Compound	Symmetry	Case	Functional	Remark	Result
Sn₂S₃Te	P3m1, #156	-	PBE+D3(BJ)	-	unit-cell edge length a 3.748 Å; cell length c 11.94 Å
tantalum diselenide	-	2D form	PBEsol	doubtful	density of electronic states g(E) within roughly 0.4 eV on either side of the Fermi level 0.647 states/eV per atom